* Y2SeS2 (C2/m, monoclinic): LDA (remark: doubtful: it includes the strain energy of another functional's geometry) mixing enthalpy with respect to C2/m Y2Se3 and C2/m Y2S3 -2.203 meV atom⁻¹